DFT results

According to DFT (PBEsol), orthorhombic ZrP2S6 [Fdd2] (+1.2% (100) biaxial strain) has an atomic volume of 27.8 Å^3/atom. According to DFT-LDA, tetragonal Si2CGe [P-4m2] (+2% (001) biaxial strain) has an atomic volume of 14.9 Å^3/atom.